{"formula": "a-InGaO (In:Ga = 3:1)", "case": "O atom (neighbours Ga at 1.86 Å (which has 4 O), In at 2.07 Å (6 O), In at 2.09 Å (6 O); 2.92 Å from the defect) at an O vacancy (charge +2; the missing O was bonded to 4 In; nearest metals In at 2.5 Å, In at 2.6 Å, In at 2.7 Å, In at 2.8 Å and Ga at 2.9 Å), 1 eV broadening, energy scale calibrated to ZnO's measured peak", "xc": "LAK with a full core hole on r2SCAN geometries", "remark": "such values missed their lab check; a learned potential made the glass", "X-ray absorption onset E_onset at the O K edge (0.25 Mb criterion) [eV]": 531.87, "absorption-weighted mean photon energy ⟨E⟩ at the O K edge from 528 to 548 eV [eV]": 538.74, "photon energy of the 1st of 2 absorption maxima at the oxygen K edge [eV]": 533.9, "O K-edge absorption peak energy (2nd of 2 peaks) [eV]": 539.3}
{"formula": "a-GaZnO (Ga:Zn = 2:1)", "case": "Ga atom (bonded to 5 O; 3.35 Å from the defect) at interstitial H (charge -1; as H on metal; nearest metals Ga at 1.6 Å, Zn at 1.8 Å, Ga at 3.0 Å, Ga at 3.1 Å and Ga at 3.2 Å)", "xc": "r2SCAN meta-GGA", "remark": "such values missed their lab check; a learned potential made the glass; usually not the lowest form at this charge; includes a lasting rearrangement of the glass", "⁷¹Ga C_Q [MHz]": -9.0, "asymmetry parameter of the nuclear quadrupole interaction": 0.85}
{"formula": "amorphous In-Zn oxide (In:Zn = 1:3)", "case": "O atom (bonded to 3 In; 2.91 Å from the defect) at an O vacancy holding two H (charge +2; as one H on metal and a hydroxyl; the missing O was bonded to 1 In and 3 Zn; nearest metals In at 1.9 Å, Zn at 2.2 Å, Zn at 2.2 Å, Zn at 2.3 Å and In at 3.3 Å)", "xc": "HSE06 on r2SCAN geometries", "remark": "such values missed their lab check; a learned potential made the glass", "NQCC C_Q for ¹⁷O [MHz]": 5.06}
{"formula": "sublimation Zn2(C9H18NO)2(Et)2(s) → Zn2(C9H18NO)2(Et)2(g) (C9H18NO has SMILES CC1(C)CCCC(C)(C)N1[O-])", "case": "molecular crystal, space group P-1, 1 formula unit per primitive cell, an ordered model of a disordered crystal", "xc": "rev-vdW-DF2", "remark": "this method missed its lab check on differences between like compounds; this functional's sublimation energies depend on the pseudopotentials", "static energy of sublimation ΔE_sub, phonons and molecular vibrations excluded [kJ mol⁻¹]": 148.0, "heat of sublimation at 298 K [kJ mol⁻¹]": 144.8, "ΔE (crystal → unrelaxed gas-phase molecules) [kJ mol⁻¹]": 152.4, "energy of the gas-phase optimised molecule relative to the isolated molecule in its crystal conformation [kJ mol⁻¹]": -4.4}